| Crystal | Symmetry | System | Functional | Remark | Result |
|---|---|---|---|---|---|
| anti-post-perovskite V$_{3}$PN | - | J ∥ [001] on (100), single crystal, Fuchs-Sondheimer-type diffuse surfaces with p = 0 | r²SCAN + a Boltzmann size-effect model | not checked against measurements; its bulk resistivity comes from a calculation that missed its lab check; the mean free path is too short for Boltzmann transport to be reliable | 295 K resistivity of a square nanowire, 5 nm × 5 nm cross-section 65.9 μΩ cm; 295 K resistivity of a square nanowire, 10 nm × 10 nm cross-section 58.5 μΩ cm; 295 K resistivity of a square nanowire, 20 nm × 20 nm cross-section 55.0 μΩ cm |
| gas-phase ion-pair formation e⁻ + SiI(NMe2) → Si(NMe2)⁺ + I⁻ + e⁻ | - | - | PBE0-D3(BJ)//ωB97X-D3(BJ) | not checked against measurements | thermochemical threshold at 0 K 6.61 eV |
| diffusion of the interstitial O along the Σ3 (112)[1-10] symmetric tilt grain boundary in L12 Al3Sc | - | - | DFT (r2SCAN) | not checked against measurements | defect segregation energy with respect to bulk Al$_{3}$Sc (negative = bound) -1.23 eV |
| Zr$_{5}$ZnSb$_{3}$ | No. 193 | r2SCAN-optimized geometry | LAK + Boltzmann transport with a constant relaxation time | the same calculation in r2SCAN missed its lab check on Hall coefficients for a constant mean free path | normal Hall coefficient at 295 K (low field along a, negative for n-type conduction) 9.12 ×10⁻¹⁰ m³/C; weak-field ordinary Hall constant at 295 K for a c-axis field (positive if hole-like) -25.8 ×10⁻¹⁰ m³/C; ordinary Hall coefficient R$_{0}$ in the weak-field limit at 295 K, averaged over directions (negative for electron-like carriers) -2.52 ×10⁻¹⁰ m³/C |
| gas-phase reaction SiHEt3 → SiHEt2 + Et | - | - | CCSD(T)//PBE0-D3(BJ) | - | bond strength as the dissociation enthalpy at T = 298 K 362.8 kJ mol⁻¹ |
| monoclinic HfO$_{2}$ | - | S substituting for O, charge +2, on the O site with 3 Hf at 2.04 to 2.14 Å, atom: S with 1 O at 1.72 Å and 5 Hf at 2.49 to 3.33 Å, part of the defect | DFT (r2SCAN) | - | QTAIM atomic charge of S in the ground state -0.12 e |
| (001)-oriented monoclinic HfO$_{2}$ on amorphous SiO$_{2}$ | - | model's 40 O atoms bonded to three Hf in the monoclinic HfO2 in a stack | PBEsol on HSE06 geometries | atoms' shifts narrowly missed their lab check; one small model of the interface | mean initial-state O 1s binding-energy shift (relative to the mean line inside the monoclinic HfO2) -0.18 eV; lowest initial-state O 1s binding-energy shift (relative to the mean line inside the monoclinic HfO2) -0.37 eV; highest initial-state O 1s binding-energy shift (relative to the mean line inside the monoclinic HfO2) 0.07 eV |
| one added water molecule (whole or as two hydroxyls) in amorphous In-Ga oxide (In:Ga = 2:1) | - | at a site beside a void where it rests at charge 0 as two hydroxyls, with O bonded to In at 2.12 Å, In at 2.27 Å, In at 2.50 Å, and O bonded to Ga at 1.99 Å, In at 2.12 Å | DD-PBE0 | a learned potential made the glass; not checked against measurements, and a related check on crystals missed; one site in one model | reaction energy for dissociation of the molecule into two hydroxyls -0.40 eV |
| model Ru native oxide: disordered RuO$_{2}$ overlayer on Ru(0001), 3.8 OH per nm² | - | reaction Ru(tmm)(CO)3 → Ru(tmm)(CO)2* + CO (Ru(tmm)(CO)3 = tricarbonyl(trimethylenemethane)ruthenium) at a full inhibitor layer of acetic acid (bound by AcOH + OH* → C2H3O2* + H2O; 3.8 per nm²), A = 1.57 nm², P = 10 Pa | transition-state theory on rev-vdW-DF2//r²SCAN+rVV10 | not checked against measurements; from a constrained structure, not a true saddle; its electronic state is in doubt; one patch of a glass that a learned potential made; the true top may be higher; with estimated vibrations | Arrhenius activation energy for reaction from the adsorbed state (250 °C) 1.82 eV; log10 of the forward rate constant from the adsorbed state (s⁻¹) at 250 °C -5.1; log10 of the reactive sticking coefficient at 250 °C -16.7 |
| gaseous GeCl3(OEt) | - | name: trichloro(ethoxy)germane | PBE0-D3(BJ)//ωB97X-D3(BJ) | not checked against measurements; the ion is at best metastable | adiabatic IP 9.91 eV |
| low-density amorphous SiO$_{2}$ | - | one triplet O2 molecule, most stable site in a single supercell, center 3.25 Å from the nearest unperturbed host atom, shortest guest–host distance d(O–O) = 3.19 Å, static | r²SCAN+rVV10 | the glass is a bond-switching model; the search can miss sites where the gas takes an electron or reacts | highest harmonic frequency from the guest-only partial Hessian 1640 cm-1; 2nd highest harmonic frequency of the guest (host atoms fixed) 70 cm-1; ω$_{harm}$ of the guest (3rd highest mode, fixed host) 50 cm-1; harmonic vibrational frequency of the guest's 4th highest mode with the glass atoms frozen 50 cm-1; harmonic vibrational frequency of the guest's 5th highest mode with the glass atoms frozen 50 cm-1 |
| initially clean NiAl(110) after adsorption of 17.3 Br atoms per nm² | - | 0.92 nm² slab cell | r²SCAN+rVV10 | a rebuilt layer, which a real surface needn't reach | initial mean Bader charge of surface Al later bonded to 1 added Br 1.51 e; average Bader charge on surface Al atoms with 1 added Br, after surface modification 1.83 e; mean Al–Ni back-bond length before modification, for back bonds that stay intact, surface Al bonded to 1 of the added Br 2.513 Å; post-modification average Al–Ni back-bond distance (unbroken bonds) at surface Al sites with 1 added Br 2.487 Å |
| t-phase Hf$_{0.5}$Zr$_{0.5}$O$_{2}$ (P42/nmc) with 6.25% La (cation-site basis) and 1.56% compensating O vacancies (O-site basis) | - | -1% biaxial strain relative to the polar phase's (111) plane, lowest-energy orientation for this phase, one Hf$_{15}$Zr$_{15}$La$_{2}$O$_{63}$ SQS cell | r²SCAN+rVV10 | the tetragonal cell is distorted, and is tetragonal only on average | mass density 8.107 g/cm3; effective frequency of the polar phonons 187 cm-1 |
| gas-phase dissociative ionization e⁻ + CuCl(SMe2) → Cu(SMe2) + Cl⁺ + 2 e⁻ | - | - | ωB97M-V//ωB97X-D3(BJ) | not checked against measurements | thermochemical threshold at 0 K 17.99 eV |
| reaction [TiO(OH)$_{4}$]²⁻ + C$_{3}$H$_{4}$O$_{4}$ ⇌ [TiO(C$_{3}$H$_{2}$O$_{4}$)(OH)$_{2}$]²⁻ + 2 H$_{2}$O in aqueous solution | - | ligand, in any protonation state: malonate | ωB97M-V/SMD//B3LYP-D4 with no outer waters | not checked against measurements, and ωB97M-V/SMD's mean absolute error on binding constants is 8.1 log units | logarithm of the equilibrium constant (log_10 K) at 25 °C 20.5; standard Gibbs energy of reaction (Δ$_{r}$G°) at 25 °C -117.1 kJ mol⁻¹ |
| tetragonal (P42/nmc) HfO2 with Gd on 6.25% of the cation sites and compensating vacancies on 1.56% of the O sites | - | clamped to the polar phase's (111) plane at -1% biaxial strain, in its own lowest orientation, one quasi-random Hf30Gd2O63 cell | DFT-PBEsol | the same calculation in r2SCAN+rVV10 missed its lab check; the tetragonal cell is distorted, and is tetragonal only on average | tr(ε^S)/3 (static, relative) 32.5; out-of-plane static dielectric constant (constant strain, fourfold axis ~55° from the surface normal) 30.1; smallest eigenvalue of the static ε$_{r}$ tensor at zero strain change 22.2; median principal value of the static relative permittivity tensor, constant strain 34.4; greatest principal value of the static relative permittivity tensor at zero strain change 40.8 |